First-principles data

| compound | symmetry | system | method | remark | result |
|---|---|---|---|---|---|
| trigonal Ta4W5 | P-3m1, #164 | (10-10) slab, 15.7 Å film | HSE06 hybrid DFT | doubtful: it includes the strain energy of another functional's geometry | surface energy per unit area 3.66 J/m² |
| orthorhombic Ba2Mg2AlGa | Imma, #74 | - | DFT (PBEsol) | - | electronic density of states near the Fermi level (within about 0.4 eV) 0.769 states/eV per atom; excess enthalpy over a mechanical mixture of P4/nmm BaMgGa and P4/nmm BaMgAl 1.189 meV per atom |
| tetragonal Ir8Co | I4/mmm, #139 | (100) slab, 4.0 Å film | HISS | - | magnetic moment per atom 0.40 μB per atom |
| tetragonal Mg2LaSi2 | I4/mmm, #139 | neutral La on the Mg site, 25-atom cell | LAK | - | electronic density of states near the Fermi level (within about 0.4 eV) 0.409 states/eV per atom |
| tetragonal HfNbNi2Si4 | P4mm, #99 | - | DFT (PBEsol) | doubtful | max. atomic spin moment m_s 0.000 μ_B; degree of spin polarisation around E_F -1.88 % |
| monoclinic LaY5Ir2O14 | C2/m, #12 | - | HSE06 hybrid DFT | doubtful: it includes the strain energy of another functional's geometry | excess enthalpy over a mechanical mixture of Cmcm La3IrO7 and Cmcm Y3IrO7 -15.79 meV per atom |
| Rb2AgNbS4 | Fddd | (010) surface, 6.8 Å film | HISS+SOC | - | theoretical minimum direct band gap 3.517 eV |
| monoclinic TaV5C4 | C2/m, #12 | - | WC | - | electronic density of states near the Fermi level (within about 0.2 eV) 0.585 states/eV per atom |
| tetragonal Ir3Zn | I4/mmm, #139 | (100) slab, 9.6 Å film | DFT (PBEsol) | - | electronic density of states near the Fermi level (within about 0.2 eV) 0.962 states/eV per atom |
| monoclinic Ni6Au2SnPb11 | Pm, #6 | - | DFT (PBEsol) | - | cell volume per atom 21.9 Å3/atom |
| rhombohedral HfTa2VC3 | R3m, #160 | neutral Hf on the vanadium site, 28-atom cell | MS1 | - | electronic density of states near the Fermi level (within about 0.4 eV) 0.507 states/eV per atom |
| cubic MgS2 | Pa-3, #205 | (110) slab, 8.6 Å film | TM | - | ionization potential (IP) 5.37 eV |
| triclinic PdAg2GaF6 | P-1, #2 | (110) slab, 6.5 Å film | HSE12s | doubtful: it includes the strain energy of another functional's geometry | surface energy per unit area 0.31 J/m² |
| Ni4GeSi | P4mm | Pt substituting for Ni (12-fold site), 1 in 16 | HSE06 hybrid DFT | - | electronic density of states near the Fermi level (within about 0.4 eV) 0.184 states/eV per atom |
| Y3Cu4Si4 | C2/m | Lu substituting for Y (12-fold site), 1 in 9 | r2SCAN meta-GGA | - | electronic density of states near the Fermi level (within about 0.4 eV) 0.222 states/eV per atom |
| BaSO4 | Pnma | neutral O vacancy (site 2 of 3), 48-atom cell, from the pure elements | MACE-MPA-0+D3(BJ) (machine-learned potential) | - | defect formation enthalpy ΔH_f 2.97 eV |
| orthorhombic Zr6C2O | Pnnm, #58 | (010) slab, 8.5 Å film | HSE06 hybrid DFT | doubtful: it includes the strain energy of another functional's geometry | surface energy per unit area 2.32 J/m² |
| CrRh3 | Pm-3m | Ga substituting for Rh, 1 in 24 | r2SCAN meta-GGA | doubtful: a reported test of magnetic order or of stability may not show what is said of it | substitution energy E_sub -0.93 eV |
| In4AsSb3 | Pm | neutral Sb interstitial, 32-atom cell, from the pure elements | DFT (PBEsol) | - | defect formation enthalpy ΔH_f 1.81 eV |
| trigonal CsCdBiBr6 | P312, #149 | (11-20) slab, 3.6 Å film | DFT (PBEsol) | - | ionization potential (IP) 6.46 eV |
| tetragonal Ru4Rh5 | I4/mmm, #139 | (110) slab, 11.3 Å film | DFT (PBEsol) | - | work function φ 5.24 eV |
| tetragonal Y4TaN5 | I4, #79 | (110) slab, 10.5 Å film | DFT (PBEsol) | - | surface energy per unit area 1.89 J/m² |
| orthorhombic Ge9C | Imm2, #44 | (100) slab, 5.8 Å film | vdW-DF2 | - | electronic density of states near the Fermi level (within about 0.2 eV) 0.369 states/eV per atom |
| orthorhombic AsO2 | Pnma, #62 | free-standing 2D crystal, 1 layer | HSE06+D3 | - | theoretical band gap 5.54 eV |